Simulation summary

Calculations on the (100) surface of PtPdSi2 [Pmn21] (5.3 Å film) with SevenNet-0 (machine-learned potential) yield a specific surface energy of 0.8 J/m2. With PBEsol, we obtain for the IrNi2Cu (110) surface [Pmmm] (d_slab = 4.2 Å) a theoretical bandgap of 0.0 eV. Calculations on an indium atom occupying a molybdenum lattice site (In(Mo)) in a sheet of ordered W0.5Mo0.5S2 (in-plane strain ε_xx = ε_yy = +1%, 25% In) with PBEsol (remark: doubtful: the moment doesn't fit the electron count, so bands are partly filled on this k-mesh) yield a net magnetic moment of the simulation cell (spin only) of 0.604 μ_B and a largest atomic spin magnetic moment of 0.117 μ_B. With HSEsol, we obtain for a two-dimensional (2D) nanosheet of ScGeBiTe4 [R3m] (1-layer slab) a theoretical bandgap of 1.2 eV.